Computed values

According to LAK, monoclinic HfZrTi2Ge2Si6 [C2] (remark: doubtful: it includes the strain energy of another functional's geometry) has an excess enthalpy over a mechanical mixture of C2 HfTiGeSi3 and C2 ZrTiGeSi3 of 0.177 meV per atom.